DFT results

NbZn$_2$Mg (P4/mmm), with the lattice vectors of NbZn$_2$Al | PBEsol | resistivity times mean free path, ρλ (in the basal plane) 13.12 10⁻¹⁶ Ω m² | resistivity times mean free path, ρλ (along c) 19.07 10⁻¹⁶ Ω m²
ordered Sn$_{0.5}$Ge$_{0.5}$ (P$\bar{3}$m1) | r2SCAN | resistivity times mean free path, ρλ (in the basal plane) 46.99 10⁻¹⁶ Ω m² | resistivity times mean free path, ρλ (along c) 103.6 10⁻¹⁶ Ω m²
TiAgZnCd (P4mm), with the lattice vectors of TiAgZnIn | r2SCAN | resistivity times mean free path, ρλ (in the basal plane) 10.05 10⁻¹⁶ Ω m² | resistivity times mean free path, ρλ (along c) 12.77 10⁻¹⁶ Ω m²
ScZrRu$_2$ (P4/mmm) | r2SCAN | resistivity times mean free path, ρλ (in the basal plane) 11.14 10⁻¹⁶ Ω m² | resistivity times mean free path, ρλ (along c) 13.68 10⁻¹⁶ Ω m²
CdSc$_2$O (R3m), with the lattice vectors of MgSc$_2$O | PBEsol | resistivity times mean free path, ρλ (in the basal plane) 13.97 10⁻¹⁶ Ω m² | resistivity times mean free path, ρλ (along c) 37.24 10⁻¹⁶ Ω m²
LaPt (P63/mmc) | r2SCAN | resistivity times mean free path, ρλ (in the basal plane) 20.41 10⁻¹⁶ Ω m² | resistivity times mean free path, ρλ (along c) 10.31 10⁻¹⁶ Ω m²
NiAlGe (P4/nmm) | PBEsol | resistivity times mean free path, ρλ (in the basal plane) 10.45 10⁻¹⁶ Ω m² | resistivity times mean free path, ρλ (along c) 17.97 10⁻¹⁶ Ω m² | Poisson's ratio (Hill average) 0.294 | longitudinal speed of sound in a polycrystal 5.826 km/s | transverse speed of sound in a polycrystal 3.147 km/s | elastic Debye temperature 432.0 K
TaNbMo$_3$ (R3m) | PBEsol | resistivity times mean free path, ρλ (in the basal plane) 7.928 10⁻¹⁶ Ω m² | resistivity times mean free path, ρλ (along c) 9.478 10⁻¹⁶ Ω m² | Poisson's ratio (Hill average) 0.320 | longitudinal speed of sound in a polycrystal 5.737 km/s | transverse speed of sound in a polycrystal 2.954 km/s | elastic Debye temperature 389.7 K
LaPtGe$_3$ (I4mm) | PBEsol | resistivity times mean free path, ρλ (in the basal plane) 15.19 10⁻¹⁶ Ω m² | resistivity times mean free path, ρλ (along c) 41.03 10⁻¹⁶ Ω m² | Poisson's ratio (Hill average) 0.327 | longitudinal speed of sound in a polycrystal 4.208 km/s | transverse speed of sound in a polycrystal 2.135 km/s | elastic Debye temperature 263.0 K
SrMgAl$_3$ (I$\bar{4}$m2) | PBEsol | resistivity times mean free path, ρλ (in the basal plane) 17.99 10⁻¹⁶ Ω m² | resistivity times mean free path, ρλ (along c) 43.38 10⁻¹⁶ Ω m² | Poisson's ratio (Hill average) 0.197 | longitudinal speed of sound in a polycrystal 6.079 km/s | transverse speed of sound in a polycrystal 3.734 km/s | elastic Debye temperature 431.0 K
BaYZn$_2$Ge$_2$ (P$\bar{3}$m1) | PBEsol | resistivity times mean free path, ρλ (in the basal plane) 13.85 10⁻¹⁶ Ω m² | Poisson's ratio (Hill average) 0.227 | longitudinal speed of sound in a polycrystal 4.415 km/s | transverse speed of sound in a polycrystal 2.625 km/s | elastic Debye temperature 304.9 K
Au5Se (P-62m) | PBEsol | resistivity times mean free path, ρλ (in the basal plane) 40.90 10⁻¹⁶ Ω m² | resistivity times mean free path, ρλ (along c) 14.32 10⁻¹⁶ Ω m² | Poisson's ratio (Hill average) 0.429 | longitudinal speed of sound in a polycrystal 3.261 km/s | transverse speed of sound in a polycrystal 1.151 km/s | elastic Debye temperature 150.2 K
TiIrPt$_2$ (P4/mmm) | r2SCAN | resistivity times mean free path, ρλ (in the basal plane) 12.63 10⁻¹⁶ Ω m² | resistivity times mean free path, ρλ (along c) 9.103 10⁻¹⁶ Ω m²
Ba$_2$Zn$_2$SiAl (P$\bar{6}$m2) | PBEsol | resistivity times mean free path, ρλ (in the basal plane) 16.71 10⁻¹⁶ Ω m² | Poisson's ratio (Hill average) 0.281 | longitudinal speed of sound in a polycrystal 3.877 km/s | transverse speed of sound in a polycrystal 2.141 km/s | elastic Debye temperature 236.2 K
D022 NbNi$_3$ | PBEsol | resistivity times mean free path, ρλ (in the basal plane) 11.59 10⁻¹⁶ Ω m² | resistivity times mean free path, ρλ (along c) 18.38 10⁻¹⁶ Ω m²
PtRh$_3$ (P4/mmm) | r2SCAN | resistivity times mean free path, ρλ (in the basal plane) 3.839 10⁻¹⁶ Ω m² | resistivity times mean free path, ρλ (along c) 4.950 10⁻¹⁶ Ω m²